Computed values

With r²SCAN+SOC + Boltzmann transport, we obtain for cubic Laves phase Al2La in Fd-3m (remark: the same calculation in r2SCAN missed its lab check) an intrinsic (phonon-limited) resistivity ρ at 295 K of 52.1 uOhm cm and an intrinsic (phonon-limited) resistivity ρ at 373 K of 66.8 uOhm cm.
Calculations on randomly distributed substitutional Re on Ti sites in Si2 Ti1 in Fddd, orthorhombic (concentration 36% on the titanium sublattice, 11.9 per 100 sites overall) with PBEsol yield a density of states at the Fermi level of 0.35 states/(eV atom).
Calculations on an O atom (bonded to 3 In and 1 Zn; 3.23 Å from the defect) at an O vacancy holding two H (charge +2; as one H on metal and a hydroxyl; the missing O was bonded to 2 In and 2 Zn; nearest metals Zn at 1.9 Å, In at 2.4 Å, Zn at 2.7 Å, In at 2.7 Å and Zn at 3.1 Å) in amorphous In-Zn mixed oxide with a molar In-to-Zn ratio of 1:2 with HSE06 on r²SCAN geometries (remark: such values missed their lab check; a learned potential made the glass) yield a ¹⁷O quadrupolar coupling constant C_Q of -2.22 MHz.
With DD-PBE0 on HSE06 geometries, we obtain for tungsten at the hafnium position (WHf) in Hf1 O4 Zr1 in Pc, monoclinic (polar orthorhombic phase, Hf and Zr in alternate (001) planes, charge -2, spin 1, about C1 symmetry, nucleus: Hf with 7 O at 2.06 to 2.24 Å, 3.29 Å from the atom with the most spin) (remark: this charge is never the stable one) an integrated spin magnetization in the atom's Voronoi volume of 0.022 electrons.
Calculations on gaseous SiF2(OiPr) (name: difluoro(isopropoxo)silicon) with G0W0@ωB97X-D3(BJ)//ωB97X-D3(BJ) (remark: not checked against measurements) yield a binding energy of occupied level 25, counted from the highest, with levels of like energy grouped of 37.8 eV.
With HSE06, we obtain for polar orthorhombic (Pca21) Hf0.5Zr0.5O2 with Sc on 9.38% of the cation sites and V on 9.38% of the cation sites (stress-free, one quasi-random Hf13Zr13Sc3V3O64 cell, single domain, axis 1 the long one and 3 along the polarization as counted from fluorite) (remark: not checked against measurements; functionals disagree widely) a stress-form piezoelectric constant (e33) of -0.68 C m⁻².
With a mean-field microkinetic model on RPBE//rev-vdW-DF2 (worse than guessing on published processes), we obtain for thermal ALD of Ni on Ni(111) from Ni(tmeda)Cl2, then NH3, then H2 (doses: 10 Pa for 2 s then 100 Pa for 10 s then 100 Pa for 10 s, with 5 s purges, tmeda: tetramethylethylenediamine) (remark: this model missed its lab check; the model has no sink for the precursor's carbon, so any that stays limits growth; the precursor may be bound too weakly, as this method favours another spin; unlimited, CVD-like growth from an endless supply of gas, with solid C favoured) a net growth per cycle (GPC) of Ni at 400 °C of 2.0 atoms/nm².
With r2SCAN, we obtain for the lithium-germanium pair (Liᵢ–Ge(Si)) in alpha-quartz SiO₂ (charge state +1) a Bader charge of one O atom 0.8 Å from the defect center of -1.49 e, a Bader charge of one O atom 2.3 Å from the defect center of -1.45 e, a Bader charge of one Si atom 2.3 Å from the defect center of 3.25 e, a Bader charge of one O atom 2.7 Å from the defect center of -1.45 e, a Bader charge of one O atom 2.8 Å from the defect center of -1.64 e and a Bader charge of one O atom 2.9 Å from the defect center of -1.64 e.
With RPBE ΔSCF on r²SCAN+rVV10 geometries, we obtain for a surface Ir atom (bonded to 9 Ir, and to O of the adsorbate; 0.1 Å above the adsorbate-free surface's top heavy atom; one of 3 alike) beside intact adsorbed Ti(OiPr)4 on bare Ir(111) (coverage 0.63 per nm²) (remark: its lab check passed, but had no case like this) a binding energy of the Ir 4f7/2 photoemission line (zero at the Fermi level, calibrated using one measured line) of 60.62 eV and an Ir 4f7/2 core-level shift with respect to the substrate line of -0.18 eV.
With CCSD(T)//ωB97X-D3(BJ), we obtain for the gas-phase dissociative electron attachment e⁻ + TaCl4(OMe) → TaCl4⁻ + OCH3 (remark: not checked against measurements; a ground state's spin is unsure) a 0 K thermochemical limit for the reaction of 2.35 eV.
With PBEsol on rescaled r²SCAN geometries, we obtain for a free-standing 1.43 nm thick (110) film of ScAl in Pm-3m (6 atomic layers, 300 K, current along [001]) (remark: not checked against measurements) a Sharvin conductance per width GSh/W at a Fermi-level offset of -0.2 eV of 6.28 G₀/nm, a Sharvin conductance per width GSh/W at a Fermi-level offset of -0.1 eV of 6.20 G₀/nm, a Sharvin conductance per width GSh/W at a Fermi-level offset of +0.1 eV of 7.72 G₀/nm and a Sharvin conductance per width GSh/W at a Fermi-level offset of +0.2 eV of 8.48 G₀/nm.
Calculations on the tin-silicon pair (SnZn–SiZn) in O1 Zn1 (charge state +2, Cs symmetry) with HSE06 at r²SCAN's lattice yield an average Si–O bond length over 4 bonds to the defect Si of 1.650 Å.